The Bi_Au defect in delta-AuSn (P6_3/mmc) (site fraction 1/16) was studied in BEEF-vdW (remark: doubtful: it includes the strain energy of another functional's geometry), where its substitutional energy equals 1.08 eV.